DFT results

Q: What does DFT (r2SCAN) give for SmMg₂Si₂ (space group No. 123)?
A: The density is 4.12 g/cm³, the E_compound − E_competing phases is 13 meV atom⁻¹ and the density of states at the Fermi level is 0.29 per eV per atom.

Task: estimate the r2SCAN+rVV10 result for CrUO₅(SO₄) (space group No. 2).
Answer: cell volume per atom 15 Å^3/atom

Task: estimate the DFT (r2SCAN) result for Rh₃Zn₂Ge (space group No. 129).
Answer: density 10.60 g/cm³, E_compound − E_competing phases 14 meV atom⁻¹, cohesion energy 4.40 eV per atom and density of states at the Fermi level 0.21 per eV per atom

Task: estimate the VASP (mBJ) result for 20 µm of 2H-GaN, doped to 3.7e15 cm⁻³.
Answer: VBD 3490 V and critical field Ec 2.47 MV/cm

Q: What does DFT (r2SCAN) give for ZrPt₅P (space group No. 123)?
A: The E_form is -0.8 eV per atom.

Task: estimate the r2SCAN+rVV10 result for Rb₆Ba₃P₄S₁₆ (space group No. 81).
Answer: magnetic moment 0.0 μB/atom

Q: What does r2SCAN+D4 give for LaBi₂O₄Br (space group No. 123)?
A: The cell volume per atom is 18 Å^3/atom.

Task: estimate the DFT (r2SCAN) result for Hf3Mn3BAs2 (space group P-62m).
Answer: largest atomic magnetic moment 3.10 Bohr magnetons, magnetisation μ0M 0.70 T, absolute value of the spin polarization at EF 24 % and energy gain of the FM state over the most stable alternative spin configuration 29.7 meV per magnetic atom

Q: What does DFT (r2SCAN) give for Mo₈B₄H (space group No. 111)?
A: The E_form is -0.3 eV per atom.

Q: What does DFT (r2SCAN) give for SrTa4W3As2 (space group P4/mmm)?
A: The cell volume per atom is 18 Å^3/atom.

Q: What does hybrid DFT (HSE06) give for Ag2PdO2 (space group Immm)?
A: The calculated electronic band gap is 1.2 eV.

Q: What does DFT (r2SCAN) give for tungsten aluminum boride MAB phase?
A: The E_form is -0.3 eV per atom.